Calculations on a single Fe adatom on monolayer MoTe2 (unreacted with the surface) with DFT (PBEsol) (remark: the same calculation in r2SCAN+rVV10 missed its lab check; an atom lies within the surface) yield a binding energy against the free atom (positive if bound) of 4.31 eV.